Simulation summary

[r2SCAN+rVV10] Tl(OH)F2·H2O in Cm, (201) surface (remark: perhaps lowered by a distortion): surface energy = 0.57 J/m2
[DFT-r2SCAN] C1 Ge3 Mo2 Nb3 in P6₃/mcm, (10-10) facet: work function = 4.77 eV